* C32H34N2O2S2 in P-1, at 4.5 GPa: PBEsol+D3(BJ) (remark: doubtful) harmonic mean of the directional hole effective masses 3.958 m_0
* C4H10Se in P1: DD-PBE0 computed minimum vertical band gap 6.342 eV
* Pd6In2SnSb in P-6m2, on the lattice of Ni6In2SnSb: DFT-PBEsol density of electronic states g(E) within roughly 0.2 eV on either side of the Fermi level 0.350 states/eV per atom
* Mg3SnSi2O8 in C2/m, monoclinic, +2% biaxial strain in the (100) plane, other dimensions held: SevenNet-0 (machine-learned potential) strain energy 7.238 meV per atom, average in-plane stress (tensile positive) 4.428 GPa